crystal  symmetry  system  theory  remark  result  measured
trigonal Bi2 O6 Sr1  P-31m, trigonal  -  r²SCAN  -  average linear thermal expansion coefficient at 200 K 5.8 ×10⁻⁶ K⁻¹; average linear thermal expansion coefficient at 300 K 7.1 ×10⁻⁶ K⁻¹; average linear thermal expansion coefficient at 400 K 7.7 ×10⁻⁶ K⁻¹; average linear thermal expansion coefficient at 500 K 8.1 ×10⁻⁶ K⁻¹; average linear thermal expansion coefficient at 700 K 8.4 ×10⁻⁶ K⁻¹; average linear thermal expansion coefficient at 1000 K 8.6 ×10⁻⁶ K⁻¹  -
Ba2NiRuO6  R-3m  -  r2SCAN+U  -  net magnetization 0.40 μB/atom  -
BaCuFeF7  Cc  -  r2SCAN+U  -  one-dimensional r.m.s. amplitude of vibration of barium atoms at 298 K 0.102 Å; one-dimensional r.m.s. amplitude of vibration of copper atoms at 298 K 0.098 Å; one-dimensional r.m.s. amplitude of vibration of iron atoms at 298 K 0.086 Å; one-dimensional r.m.s. amplitude of vibration of fluorine atoms at 298 K 0.118 Å  -
monoclinic Ba1 F6 Ge2  C2/c, monoclinic  -  r²SCAN  -  average second-order on-site IFC of Ba atoms 92 N/m; average second-order on-site IFC of Ge atoms 258 N/m; average second-order on-site IFC of F atoms 102 N/m  -
cubic LiRhO2  -  -  r²SCAN  -  one-dimensional r.m.s. amplitude of vibration of lithium atoms at 0 K 0.102 Å; one-dimensional r.m.s. amplitude of vibration of rhodium atoms at 0 K 0.030 Å; one-dimensional r.m.s. amplitude of vibration of oxygen atoms at 0 K 0.053 Å  -
orthorhombic Co1 In1 O5 Sr2  Cmc21, orthorhombic  at 600 kelvin  r2SCAN+U  -  κL along a in a single 100 nm grain 2.2 W m⁻¹ K⁻¹; lattice thermal conductivity along the b axis within a single 100 nm grain 1.3 W m⁻¹ K⁻¹; grain-interior phonon thermal conductivity parallel to c at 100 nm grain size 1.2 W m⁻¹ K⁻¹  -
tetragonal Au1 Li3 O3  P42/mnm, tetragonal  hole-type charge carriers  HSE06 with spin–orbit coupling  -  thermopower S with 1e+18 carriers/cm³ at 600 K 719 uV/K; thermopower S with 1e+19 carriers/cm³ at 600 K 521 uV/K; thermopower S with 1e+20 carriers/cm³ at 600 K 324 uV/K; thermopower S with 1e+21 carriers/cm³ at 600 K 135 uV/K  -
tetragonal Bi1 Ca2 Mg1 N1  P4/mmm, tetragonal  -  r2SCAN with spin–orbit coupling  The undoped crystal's own electrons and holes change the coefficient by 10 μV/K or more up to 10²⁰ per cm³ at 300 K, up to 10²⁰ at 600 K and up to 10²⁰ at 900 K, and the second set's often at heavier doping and lower temperature too. Those values hang on the overlap, and on giving electrons and holes the same relaxation time. r2SCAN can close a real gap. HSE06 gives these bands no gap  ratio of a-axis electrical conductivity to relaxation time at 300 K without doping 5.3 ×10¹⁸ per Ω m s; ratio of a-axis electrical conductivity to relaxation time at 600 K without doping 6.6 ×10¹⁸ per Ω m s; ratio of a-axis electrical conductivity to relaxation time at 900 K without doping 8.3 ×10¹⁸ per Ω m s; intrinsic c-axis conductivity normalised by the relaxation time τ at 300 K 7.8 ×10¹⁸ per Ω m s; intrinsic c-axis conductivity normalised by the relaxation time τ at 600 K 11 ×10¹⁸ per Ω m s; intrinsic c-axis conductivity normalised by the relaxation time τ at 900 K 14 ×10¹⁸ per Ω m s  -
smithsonite (ZnCO3)  R-3c  -  r²SCAN  -  clamped-ion dielectric permittivity ε(∞) 3.24; ionic contribution to the dielectric constant 6.44; index of refraction (n) 1.80; birefringence magnitude 0.225; electronic zero-frequency reflectivity R(0) 0.081; high-frequency polarizability α∞ 4.76 Å³ per formula unit  refractive index 1.7, size of the birefringence 0.23 (smithsonite, at 589 nm)
Mg2PtSi  P63/mmc  -  r²SCAN  -  average second-order on-site IFC of Mg atoms 94 N/m; average second-order on-site IFC of Pt atoms 136 N/m; average second-order on-site IFC of Si atoms 139 N/m  -
ZrSnO4  C2/c  electrons  HSE06 with spin–orbit coupling  -  maximum power factor divided by relaxation time at 300 K with a Seebeck coefficient magnitude of at least 100 μV/K 4.8 ×10¹⁰ W/(m K² s)  -
Hf2TeS6  C2/m  -  HSE06 with spin–orbit coupling  -  intrinsic thermopower at 900 K -309 uV/K  -